First-principles data

[r2SCAN] Co3Mn3Sb4Te2 (P-3m1, No. 164): density = 7.37 g/cm³, energy above competing phases = 76 meV/atom, cohesive energy = 3.44 eV/atom, states at Fermi level = 0.25 per eV per atom
[r2SCAN] Cs3RbSnO4 (P21/c): density = 4.87 g/cm³, energy above competing phases = -6 meV/atom, cohesive energy = 3.56 eV/atom
[r2SCAN] Sc3ON (Fddd, No. 70): density = 3.97 g/cm³, energy above competing phases = 40 meV/atom, cohesive energy = 6.12 eV/atom, states at Fermi level = 0.38 per eV per atom
[r2SCAN] W3TaC4 (P-6m2, No. 187): density = 15.19 g/cm³, energy above competing phases = 118 meV/atom, cohesive energy = 7.98 eV/atom, states at Fermi level = 0.33 per eV per atom
[r2SCAN] TaSnO3N (Cm, No. 8): density = 8.34 g/cm³, cohesive energy = 6.06 eV/atom
[r2SCAN+rVV10] AuAgNa4 (P4/mcc, No. 124): density = 4.36 g/cm³, energy above competing phases = 21 meV/atom, cohesive energy = 2.02 eV/atom, states at Fermi level = 0.33 per eV per atom
[r2SCAN] beta1-ZnNi: density = 8.90 g/cm³, energy above competing phases = -50 meV/atom, cohesive energy = 3.29 eV/atom, states at Fermi level = 0.27 per eV per atom
[optB86b-vdW] Al2Zn (Cmcm, No. 63): density = 4.10 g/cm³, energy above competing phases = 43 meV/atom, states at Fermi level = 0.35 per eV per atom
[r2SCAN] PbP (Fm-3m, No. 225): density = 8.24 g/cm³, energy above competing phases = 172 meV/atom, cohesive energy = 2.98 eV/atom, states at Fermi level = 0.35 per eV per atom
[r2SCAN] NbTaO2 (R-3m, No. 166): density = 10.18 g/cm³, energy above competing phases = 7 meV/atom, cohesive energy = 7.21 eV/atom, states at Fermi level = 0.31 per eV per atom
[r2SCAN] NiPt2Sn4 (R-3m): density = 10.78 g/cm³, energy above competing phases = 25 meV/atom, cohesive energy = 4.56 eV/atom, states at Fermi level = 0.32 per eV per atom
[r2SCAN] X2 phase yttrium orthosilicate: density = 4.43 g/cm³, energy above competing phases = -36 meV/atom, cohesive energy = 7.04 eV/atom [experimental value: density = 4.44 g/cm³ (single crystal, X-ray density, X-ray diffraction)]
[r2SCAN] MoLaN3 (R3c, No. 161): density = 7.01 g/cm³, energy above competing phases = -7 meV/atom, cohesive energy = 5.88 eV/atom
[r2SCAN+rVV10] tin(II) iodide (Fd-3m, No. 227), non-spin-polarized: density = 5.01 g/cm³, cohesive energy = 2.64 eV/atom [experimental value: SnI2 (C2/m): cohesive energy = 2.27 eV per atom (heats of formation); SnI2 (monoclinic, C2/m): density = 5.28 g/cm³]
[r2SCAN] Ca7Ge2Bi2 (R-3m, No. 166): density = 3.85 g/cm³, energy above competing phases = 39 meV/atom, cohesive energy = 3.31 eV/atom
[r2SCAN+rVV10] SnAl3KP4 (P6_3mc, No. 186): density = 2.91 g/cm³, energy above competing phases = 35 meV/atom, cohesive energy = 3.92 eV/atom
[r2SCAN] TaIr (Pmma): density = 19.55 g/cm³, energy above competing phases = 10 meV/atom, cohesive energy = 8.18 eV/atom, states at Fermi level = 0.71 per eV per atom
[r2SCAN+rVV10] BeAg2Te2 (Fdd2, No. 43): density = 6.76 g/cm³, cohesive energy = 3.20 eV/atom
[r2SCAN] Ra6TmAcB6O18 (R-3, No. 148): density = 6.92 g/cm³
[r2SCAN] LaCu3Au2 (P6/mmm): density = 11.21 g/cm³, energy above competing phases = 85 meV/atom, cohesive energy = 4.09 eV/atom, states at Fermi level = 0.50 per eV per atom
[r2SCAN] NbTi6N7 (R-3, No. 148): density = 5.87 g/cm³, energy above competing phases = 28 meV/atom, cohesive energy = 6.68 eV/atom, states at Fermi level = 0.39 per eV per atom
[r2SCAN+rVV10] Al38CdTiSb40 (P-4, No. 81): density = 4.28 g/cm³, energy above competing phases = 27 meV/atom, cohesive energy = 3.47 eV/atom
[r2SCAN+rVV10] Zr2O3S (P4/nmm, No. 129): density = 5.91 g/cm³, energy above competing phases = 26 meV/atom, cohesive energy = 7.21 eV/atom
[r2SCAN] NbYN2 (R3m, No. 160): density = 7.05 g/cm³, energy above competing phases = 136 meV/atom, cohesive energy = 6.55 eV/atom
[r2SCAN] Mo2RuAl4B2 (Cmmm): density = 6.34 g/cm³, energy above competing phases = 8 meV/atom, cohesive energy = 5.49 eV/atom, states at Fermi level = 0.19 per eV per atom
[r2SCAN+rVV10] Al3NiDy3Ge2 (P-62m, No. 189): density = 7.54 g/cm³, energy above competing phases = -30 meV/atom, states at Fermi level = 0.45 per eV per atom
[r2SCAN] Cd3Sb2O8 (C2/c): density = 6.95 g/cm³, energy above competing phases = 62 meV/atom, cohesive energy = 3.83 eV/atom
[r2SCAN+rVV10] Sc4As3Se (Pm-3m): density = 4.97 g/cm³, energy above competing phases = 8 meV/atom, cohesive energy = 5.30 eV/atom, states at Fermi level = 0.23 per eV per atom
[r2SCAN] NbTaN2 (P-6m2, No. 187): density = 11.58 g/cm³, energy above competing phases = 14 meV/atom, states at Fermi level = 0.04 per eV per atom
[r2SCAN+D4] hydrogen bromide (Pnma, No. 62): density = 2.98 g/cm³, energy above competing phases = -180 meV/atom [experimental value: HBr (cubic, Fm-3m): density = 2.78 g/cm³ (100 K)]
[r2SCAN] GaCaC3 (Pmmm, No. 47): density = 3.43 g/cm³, energy above competing phases = 320 meV/atom, cohesive energy = 5.52 eV/atom, states at Fermi level = 0.23 per eV per atom
[r2SCAN+U] double perovskite CoCa2TeO6: density = 5.11 g/cm³, energy above competing phases = -16 meV/atom